HSE06 predicts that Hf on Si's site near the interface of Si4O5N2 on Si(001) (1.7 Å into the amorphous Si4O5N2 from interface 2, at a site bonded to 1 N + 3 O) (remark: one site in one model; shallow levels aren't counted) has a Fermi-level-independent charge state within the band gap of Si of 0.00 e.
RPBE//r2SCAN+rVV10 predicts that the reaction O-Si(OEt)3* + O3 → O-Si(OEt)2(OCHMe-OOOH)* (oxidant's insertion; following O-H* + Si(OEt)4 → O-Si(OEt)3* + EtOH; the grafted Si is bonded to one O of the surface) on α-cristobalite SiO2(101) surface with a single-silanol density of 4.9 nm⁻² (1.63 nm² cell) (remark: not checked against measurements; one determinant describes ozone poorly) has a forward reaction barrier from the adsorbed state of 0.54 eV, an apparent barrier referenced to separated reactants of 0.67 eV, a backward reaction barrier of 2.28 eV and an energetic span of the reaction path (largest rise from any state to a later one) of 0.67 eV.
r2SCAN+rVV10 gives FE Hf0.5Zr0.5O2(111) (Pca2_1) between (111)-oriented iridium plates with no voltage across them (6 cation planes thick, ordered alloy, fcc Ir strained to fit the film, abrupt single-domain model, polarization counted from cubic fluorite, with 1/2 O removed for each outermost cation at its top interface, polarized away from the top interface, at the interface that the polarization points toward) (remark: not checked against measurements) an area-normalised count of contacts from film oxygen to electrode iridium of 6.6 per nm², a closest O(film)···Ir(electrode) contact of 2.03 Å, an average length of interfacial contacts between O atoms of the film and Ir atoms of the electrode of 2.09 Å, an area-normalised count of contacts from film zirconium to electrode iridium of 15.5 per nm², a closest Zr(film)···Ir(electrode) contact of 2.87 Å and an average length of interfacial contacts between Zr atoms of the film and Ir atoms of the electrode of 3.31 Å.
PBEsol on r2SCAN+rVV10 geometries predicts that a free-standing (100) slab of antipolar orthorhombic (Pbca) Hf0.5Zr0.5O2 with 6 cation layers (indexed on a 10.0 × 5.2 × 5.1 Å cell, Hf and Zr in alternate planes, with 3 H2O taken up on each face per 27 Å² cell) (remark: not checked against measurements; some molecules are loosely bound and turn easily; sensitive to the arrangement of H) has a vacuum-level difference ΔE_vac between the two sides (absolute value) of 0.00 eV.